Calculated properties

r²SCAN run on copper [Fm-3m, no. 225], Ti-Cl complex formed by replacing two Cu atoms with one Ti and one Cl, 108-site supercell, 4.58 Å apart, on lattice sites 4.37 Å apart, sharing 2 host neighbours finished: shortest Cl-Cu distance = 2.48 Å, displacement of Cl off the lattice site = 0.19 Å